When KGe3TaO9 [P-6c2] is calculated with r2SCAN, the max. longitudinal piezo coefficient e is 0.06 C m⁻², the largest longitudinal piezoelectric charge coefficient is 0.7 pC/N, the largest shear component of the piezoelectric strain tensor is 1.4 pC/N, the magnitude of the piezoelectric charge constant under hydrostatic pressure is 0.0 pC/N, the largest longitudinal open-circuit electric field per unit uniaxial stress is 9.0 mV m/N and the (k_t²)_max is 0.0 %.

When Na3SnSi3O9F [C2/m] is calculated with r2SCAN, the single-axis rms displacement u_rms (Na, 0 K) is 0.068 Å, the single-axis rms displacement u_rms (Sn, 0 K) is 0.031 Å, the single-axis rms displacement u_rms (Si, 0 K) is 0.042 Å, the single-axis rms displacement u_rms (O, 0 K) is 0.059 Å and the single-axis rms displacement u_rms (F, 0 K) is 0.069 Å.

We ran r2SCAN on δ-aluminium oxyhydroxide [Pmn21] (T = 300 K) and found that its 50% thermal conductivity accumulation frequency is 207 cm⁻¹ and its 90% thermal conductivity accumulation frequency is 412 cm⁻¹.

We ran r²SCAN+rVV10 on Cu2ZnSnTe3Se [Cm] (T = 300 K) and found that its size of cubic forces relative to harmonic forces in per cent for classical thermal motion is 22, its four-phonon percentage of the total scattering rate of heat-carrying phonons is 15 and its percentage contribution of tunneling to thermal conductivity is 1.

We ran r2SCAN on Ba3MgTaNbO9 [P3m1] (at 300 K) and found that its size of cubic forces relative to harmonic forces in per cent for classical thermal motion is 15, its four-phonon percentage of the total scattering rate of heat-carrying phonons is 5 and its percentage contribution of tunneling to thermal conductivity is 9.

We ran r2SCAN on the barium molybdenum oxide Ba2MoO5 [I4mm] and found that its largest linear electro-optic coefficient is 2.55 pm/V, its (n³r)_max is 15.0 pm/V and its highest n³r normalized by the relative permittivity in the field direction is 1.60 pm/V.

We ran r²SCAN+rVV10 on AgGaSnSe4 [I-4] and found that its lattice vibrational free energy at 50 K is 24 meV per atom, its lattice vibrational free energy at 100 K is 18 meV per atom, its lattice vibrational free energy at 200 K is -7 meV per atom, its lattice vibrational free energy at 298 K is -44 meV per atom, its lattice vibrational free energy at 600 K is -200 meV per atom and its lattice vibrational free energy at 1000 K is -466 meV per atom.

When half-Heusler MgCuBi is calculated with r2SCAN, the superconducting critical temperature T_c at μ* = 0.10 is 0.00 K and the superconducting critical temperature T_c at μ* = 0.16 is 0.00 K.